{"compound": "wurtzite AlN", "space_group": "P63mc", "system": "Ca on Al's site next to a vacancy of N, charge +1, spin 1/2, about Cs symmetry, nucleus: Al with 3 N at 1.82 to 1.84 Å, 3.75 Å from the atom with the most spin", "method": "HSE06 hybrid DFT", "remark": "the isotropic part lacks core polarization", "²⁷Al Fermi contact coupling A_iso [MHz]": -6.99, "²⁷Al dipolar hyperfine coupling b (A∥ = a_iso + 2b) [MHz]": 2.27}
{"compound": "aqueous cleavage of the Si-O bond of Si-OH at a bridgehead of the cage Si(OSiH2O)3SiH (a cluster model of SiO2) by water (helped by H3PO4)", "system": "3 additional explicit H₂O, etchant at 1 mol L⁻¹, associative reaction path", "method": "ωB97M-V/C-PCM//B3LYP-D4", "remark": "this method missed its lab check", "relative Gibbs energy of the pre-reactive complex (25 °C, separated reactants as zero) [kJ mol⁻¹]": 17.8, "G_rel of the 1st TS (forming Si–O bond, 25 °C, zero at separated reactants) [kJ mol⁻¹]": 71.5, "free energy of the adduct intermediate relative to the isolated reactants at 25 °C [kJ mol⁻¹]": 60.2, "ΔG‡ of TS2 (Si–O scission with 2 H transfers, 25 °C) measured from the separated reactants [kJ mol⁻¹]": 81.2, "ΔG of the product complex vs. separated reactants (25 °C) [kJ mol⁻¹]": 41.5}
{"compound": "the reaction NiCp(NO)* → Ni(NO)* + (Cp)* on Si-terminated NiSi2(111) precovered with 5.2 I per nm²", "system": "1.15 nm² cell", "method": "harmonic transition-state theory on rev-vdW-DF2", "remark": "this method missed its lab check on clean surfaces' barriers; may be too fast, as any rise to the separated fragments isn't counted", "log10 γ (reaction probability per gas-phase collision with the surface, no blocking by the layer, 300 °C)": -5.5}
{"compound": "monoclinic HfO2", "space_group": "P21/c, #14", "system": "interstitial copper paired with a sulfur dopant on an oxygen site, charge 0, spin 1/2, on the O site with 3 Hf at a mean 2.08 Å, about C1 symmetry, nucleus: O with 4 Hf at 2.10 to 2.26 Å and 1 Cu at 2.31 Å, 2.31 Å from the atom with the most spin", "method": "HSE06 hybrid DFT", "remark": "this charge is never the stable one", "oxygen-17 hyperfine interaction tensor eigenvalue closest to zero [MHz]": -44.4, "¹⁷O A-tensor eigenvalue of intermediate magnitude [MHz]": -44.5, "¹⁷O principal hyperfine coupling constant (largest in magnitude) [MHz]": -75.8, "A_iso^core(¹⁷O) [MHz]": 7.79}
{"compound": "I-precovered Mo(110) (5.3 I per nm²) with adsorbed (CH3)2NNH2", "system": "slab cell with a surface area of 1.12 nm²", "method": "r2SCAN+rVV10//rev-vdW-DF2", "remark": "the same calculation in rev-vdW-DF2 missed its lab check on clean surfaces", "surface binding energy of the adsorbate, Eb (negative if bound) [eV]": -1.13, "ΔE_ads relative to the clean surface (positive = weaker adsorption) [eV]": 0.84}
{"compound": "F on O's site in amorphous In-Ga-Zn oxide (In:Ga:Zn = 1:2:1)", "system": "at an O site originally bonded to Ga at 1.82 Å, Ga at 1.90 Å, In at 2.20 Å", "method": "DD-PBE0", "remark": "a learned potential made the glass; not checked against measurements; one site in one model", "Fermi level, counted upwards from the conduction band minimum, at which the ion takes two electrons and parts into a neutral O vacancy and a distant ion (charge +1) [eV]": -0.01}
{"compound": "hydroxylated α-Al2O3(0001) (15.3 bridging OH/nm²)", "system": "band of the bend of OH bonded to two Al (mixed with the bend of OH bonded to two Al and Ru; the lower in wavenumber of 2 such; one mode per cell) at the reacting site after the step O-H* + Ru(EtCp)2 → O-Ru(EtCp)* + EtCpH, 1.4 nm² per periodic cell", "method": "r2SCAN+rVV10", "remark": "not checked against measurements; the product may have lower forms; less sure, as it couples to atoms that were held", "per-cell infrared absorption intensity for light polarized normal to the surface [km/mol]": 0.3}
{"compound": "GeS2 in the amorphous state", "system": "reaction Ge-S + H2S → Ge-SH + H-S of one molecule with one Ge-S bond, for cleavage of one 2.15 Å bond selected for a low transition-state energy, where the attacked Ge has 3 S neighbors and the departing S has 2 Ge neighbors, with an Ge–S–Ge angle of 105°", "method": "PBE0-D3(BJ) on r2SCAN+rVV10 geometries", "remark": "the same calculation in r2SCAN+rVV10 missed its lab check on reaction energies; a learned potential made the glass; the attacked bond doesn't fully break", "ΔE_rxn (vs. free molecule + empty glass, negative = favourable) [eV]": -1.04}
{"compound": "wurtzite BeO", "space_group": "P63mc, #186", "system": "iron dopant on a beryllium site", "method": "r2SCAN with HSE06 band edges", "remark": "less sure for a partly filled d or f shell; an unsure finite-size correction; the host's gap may be too narrow; this method missed its lab check", "(3−/2−) level relative to the valence band maximum [eV]": 9.17, "(3−/2−) level's depth below the conduction band minimum [eV]": 0.39}
{"compound": "ZnF2(110)", "system": "reaction Zn* + F* + CH3COOH(g) → Zn(CH3COO)* + HF(g) at a top Zn atom (originally bonded to 5 F), 1.65 nm² cell", "method": "HSE06-D3(BJ)//r2SCAN+rVV10", "remark": "not checked against measurements", "reaction energy of the ligand uptake step [eV]": -0.65}
{"compound": "a-Ga-Zn-O (cation ratio Ga:Zn = 1:5)", "system": "O atom (bonded to 4 Zn at 1.92 to 2.00 Å) (the higher in coupling of 2 such), defect-free, melt-quenched sample 7", "method": "r2SCAN meta-GGA", "remark": "such values missed their lab check; a learned potential made the glass", "nuclear quadrupole coupling constant C_Q of ¹⁷O [MHz]": 4.07, "EFG asymmetry parameter η": 0.47}
{"compound": "m-ZrO2", "system": "arsenic dopant on an oxygen site, O sublattice position coordinated by 3 Zr atoms, mean separation 2.09 Å, total spin magnetization 0 μB (charge state +3), 1 μB (charge state +2), metastable state of the +3 defect", "method": "r2SCAN meta-GGA", "remark": "it has rearranged away from the named sites; one charge is never the lowest (negative U); such values missed their lab check", "relaxation energy in charge state +3, from the equilibrium geometry of charge state +2 [eV]": 1.38, "SHR in charge state +3, from the geometry of charge state +2": 29, "accepting-mode phonon energy ħΩ for charge state +3, along the +3/+2 configuration coordinate [meV]": 43, "relaxation energy in charge state +2, from the equilibrium geometry of charge state +3 [eV]": 1.37, "SHR in charge state +2, from the geometry of charge state +3": 50, "accepting-mode phonon energy ħΩ for charge state +2, along the +3/+2 configuration coordinate [meV]": 24}
{"compound": "Cu-for-Ti substitution at the Σ = 5 (210)[001] symmetric tilt GB in rock-salt-structured TiN", "system": "A = 0.80 nm² per solute", "method": "DFT (PBEsol)", "remark": "not checked against measurements; the solute relaxes over 1 Å off that site", "ΔE_seg for the lowest-energy segregation site, bulk TiN substitutional reference (negative = attractive) [eV]": -0.74}
{"compound": "transition state of the gas-phase protolysis Rh(CH2CHCHCH2)Cp + CH3CH2OH → Rh(CH2CHCHCH2)(CH3CH2O) + CpH", "system": "singlet PES", "method": "ωB97X-D3(BJ)", "modulus of the imaginary frequency ω‡ [cm⁻¹]": 1204, "Hirshfeld charge of the first reactant fragment [e]": 0.09}
{"compound": "bare β-Si3N4(10-10)", "system": "C atom (bonded to 2 C and N) of intact adsorbed aniline, coverage 0.76 per nm²", "method": "r2SCAN ΔSCF on r2SCAN+rVV10 geometries", "remark": "its lab check passed, but had no case like this; at best metastable, as a reacted form is lower; a bond of the surface opens; less sure, as electrons probably drifted into a level that the hole pulls down", "C 1s binding energy (referenced to the vacuum level of the adsorbate-free surface, calibrated to one measured line) [eV]": 292.96}
{"compound": "Si(110) surface with all other sites capped by H", "system": "band of the bend of SiH bonded to three Si (4 modes per cell) beside the reacting site before the step Si2H6(g) → SiH3* + SiH3* (at two bonded surface atoms (bare Ge and bare Ge)), 1.3 nm² per periodic cell", "method": "DFT (PBEsol)", "remark": "not checked against measurements", "per-cell infrared absorption intensity for light polarized normal to the surface [km/mol]": 1.6}
{"compound": "α-Ga2O3", "space_group": "R-3c, #167", "system": "strontium dopant on a gallium site", "method": "r2SCAN with HSE06 band edges + a polaron self-interaction correction", "remark": "such peaks were too low in GaN; this method missed its lab check on levels", "luminescence band maximum for radiative capture of an electron by the defect with charge 0 [eV]": 1.81}
{"compound": "luzonite Ga3AlAs4", "space_group": "P-43m", "system": "interstitial Ag, an ordered alloy", "method": "DD-RSH-CAM", "remark": "the guest may have taken a host atom's site", "nearest-neighbour distance dNN of Ag (neighbour: As), charge -1 [Å]": 2.43}
{"compound": "surface reaction CH2CHCH_ads → C2H2_ads + CH2_ads on NiAl(100), Al termination", "method": "r2SCAN+rVV10//rev-vdW-DF2", "remark": "the same calculation in rev-vdW-DF2 missed its lab check", "forward barrier Ea,fwd, referenced to the adsorbed reactant [eV]": 1.20}
{"compound": "a-InGaZnO (In:Ga:Zn = 1:1:4)", "system": "O atom (neighbours Zn at 1.84 Å (which has 3 O), Zn at 1.96 Å (5 O), In at 2.13 Å (5 O)), pristine structure from quench run 5, 1 eV line broadening, absolute energy scale set by the measured peak of ZnO", "method": "LAK with a full core hole on r2SCAN geometries", "remark": "not checked against measurements; a learned potential made the glass", "O K-edge absorption cross section at the 1st of 3 peaks [Mb]": 1.06, "X-ray absorption cross-section σ at the 2nd of 3 O K-edge peaks [Mb]": 0.67, "σ_abs at the 3rd of 3 O K-edge peaks [Mb]": 0.37}
{"compound": "a-Ga-Zn-O (cation ratio Ga:Zn = 2:1)", "system": "O atom (bonded to 2 Ga and 1 Zn; 3.92 Å from the defect) at an O vacancy holding two H (charge 0; as two H on metals; the missing O was bonded to 2 Ga and 1 Zn; nearest metals Ga at 1.7 Å, Ga at 1.9 Å, Zn at 2.0 Å, Zn at 3.0 Å and Ga at 3.1 Å)", "method": "r2SCAN meta-GGA", "remark": "such values missed their lab check; a learned potential made the glass", "nuclear quadrupole coupling constant C_Q of ¹⁷O [MHz]": 3.28, "EFG asymmetry parameter η": 0.62}
{"compound": "V_O–H complex near the o-Hf0.5Zr0.5O2(100)/a-SiO2 interface", "system": "at a depth of 3.0 Å in orthorhombic Hf0.5Zr0.5O2, measured from interface 1", "method": "HISS", "remark": "one site in one model; a nearby site is lower; a lower state of another sort isn't counted; the passivant doesn't stay bonded at the defect; its depth differs with its charge; not checked against measurements", "binding energy (positive if bound) relative to a free H atom (Fermi level at the VBM of orthorhombic Hf0.5Zr0.5O2) [eV]": 6.04, "binding energy (positive if bound) relative to a free H atom (Fermi level at mid-gap of orthorhombic Hf0.5Zr0.5O2) [eV]": 2.82}
{"compound": "aqueous cleavage of the Si-Sb bond of Si(OH)3-SbH2 (a cluster model of antimony-doped silicon) by water", "system": "associative mechanism, in pure water, 3 extra water molecules treated explicitly", "method": "r2SCAN-D4/SMD//B3LYP-D4", "remark": "this method missed its lab check", "overall free-energy barrier ΔG‡ (25 °C, largest climb from the reactants or any earlier minimum) [kJ mol⁻¹]": 57.0, "base-10 logarithm of the per-bond Eyring rate (s⁻¹) in neat water at 25 °C": 2.8}
{"compound": "a-In-Ga-O (cation ratio In:Ga = 2:1)", "system": "O atom (bonded to 3 In and 1 Ga; 3.03 Å from the defect) at interstitial H (charge -1; as a hydroxyl; nearest metals In at 2.5 Å, Ga at 2.6 Å, In at 2.6 Å, In at 2.7 Å and In at 3.3 Å)", "method": "LAK on r2SCAN geometries", "remark": "such values missed their lab check; a learned potential made the glass; metals trap two of the electrons, and in HSE06 such forms are almost never as stable as charge +1", "nuclear quadrupole coupling constant C_Q of ¹⁷O [MHz]": 2.84}
{"compound": "gallium-doped Hf0.25Zr0.75O2 in the polar Pca2_1 phase, Ga on 12.5% of cation sites with compensating V_O on 3.12% of O sites", "system": "zero stress, single Zr21Hf7Ga4O62 SQS, single domain, axis 1 ∥ long axis, axis 3 ∥ P (fluorite reference)", "method": "r2SCAN meta-GGA", "remark": "not checked against measurements; the polar phase is strongly distorted", "elastic stiffness coefficient c44 (Voigt notation) [GPa]": 65, "elastic stiffness coefficient c55 (Voigt notation) [GPa]": 48, "elastic stiffness coefficient c66 (Voigt notation) [GPa]": 74}
{"compound": "HfO2 in the polar orthorhombic Pca2_1 structure with Al replacing 3.12% and Sc replacing 3.12% of the cations, charge-balanced by vacancies on 1.56% of the O sites", "system": "zero stress, single Hf30AlScO63 SQS, single domain, axis 1 ∥ long axis, axis 3 ∥ P (fluorite reference)", "method": "r2SCAN+rVV10", "electronic (clamped-ion) part of the piezoelectric coefficient e33 [C m⁻²]": 0.59, "e33 (internal-strain contribution) [C m⁻²]": -2.08, "C33 at fixed internal atomic coordinates [GPa]": 445}
{"compound": "clean InP(110) slab", "system": "C atom (in C2H6N; bonded to 3 H and N; one of 2 alike) of the adsorbed product of the step Ti(NMe2)4 → Ti(NMe2)3* + NMe2*, adsorbate coverage of 0.68 per nm²", "method": "r2SCAN ΔSCF on r2SCAN+rVV10 geometries", "remark": "not checked against measurements; the product may have lower forms", "C 1s core-level shift referenced to C with 3 H neighbours and one N neighbour in Ti(NMe2)4 vapour, averaged over 8 such atoms [eV]": -1.12, "initial-state part of the C 1s shift (relative to C bonded to 3 H and N in gaseous Ti(NMe2)4, a mean over 8 such atoms) [eV]": 0.31, "final-state (screening) part of the C 1s shift (relative to C bonded to 3 H and N in gaseous Ti(NMe2)4, a mean over 8 such atoms) [eV]": -1.43}
{"compound": "first transition state in the aqueous oxidation of the Si-As bond of SiH2(OH)-AsH2 (a cluster model of arsenic-doped silicon) by H2O2 with NH3", "system": "3 further explicit waters, etchant at 1 mol/L, its parts already together, multistep oxidation; at this point: Si-O forms and H transfer", "method": "B3LYP-D4/C-PCM", "Si–As distance to the leaving group [Å]": 2.389, "modulus of the imaginary frequency ωi [cm⁻¹]": 785, "Si-O distance (forming bond) [Å]": 2.344, "∠(forming bond, bond to LG) [°]": 79}
{"compound": "SiO2(101) (α-cristobalite) with a trimethylsilyl (TMS) coverage of 2.4 nm⁻², bound through O, and an OH coverage of 2.4 nm⁻²", "system": "etch step (*O)Si(CH3)3 + HF(g) + NH3(g) → *OH + NH3(g) + SiF(CH3)3(g) (HF breaking the last Si-O back bond, with NH3 as the proton's relay), 1.63 nm² slab cell", "method": "rev-vdW-DF2//r2SCAN+rVV10", "remark": "not checked against measurements; a proton is already shared or passed in the adsorbed state", "E_coads of both molecules before reaction (negative if bound) [eV]": -1.48}
{"compound": "a-In-Ga-O (cation ratio In:Ga = 1:5)", "system": "Ga atom (neighbours O at 1.95, 1.96, 1.99 and 2.02 Å; nearest metal Ga at 2.99 Å; 1.83 Å from the defect) with the most spin in its sphere at an O vacancy holding one H (charge 0; as H on metal; the missing O was bonded to 3 Ga; nearest metals Ga at 1.8 Å, Ga at 2.1 Å, Ga at 2.1 Å, In at 3.2 Å and Ga at 3.4 Å)", "method": "HSE06 on r2SCAN geometries", "remark": "a learned potential made the glass; it may ionize in a larger cell; this form is never the stable one in HSE06", "s-like net spin within the atom's PAW radius [electrons]": 0.100, "α minus β p-electron population in the atom's PAW sphere [electrons]": 0.070, "d spin density integrated over the atom's PAW sphere [electrons]": 0.015}
{"compound": "surface reaction CH3OH* → CH3O* + H* over Ir(111) in the presence of 1.9 adsorbed acac groups per nm²", "system": "1.61 nm² cell, acac: acetylacetonate", "method": "rev-vdW-DF2", "remark": "this method missed its lab check on clean surfaces' barriers; the barrier may be too high, as the path starts above the reactants' lowest state; the clean surface's cell may differ in width", "ΔΔE_TS (covered − clean, each vs. gas phase) [eV]": -0.04}
{"compound": "a-In-Ga-O (cation ratio In:Ga = 1:2)", "system": "Ga atom (bonded to 5 O at 1.87 to 1.98 Å) (the higher in coupling of 2 such), defect-free, melt-quenched sample 7", "method": "r2SCAN meta-GGA", "remark": "such values missed their lab check; a learned potential made the glass", "⁷¹Ga quadrupole coupling C_Q (eQV_zz/h) [MHz]": 12.5, "EFG asymmetry parameter η": 0.63}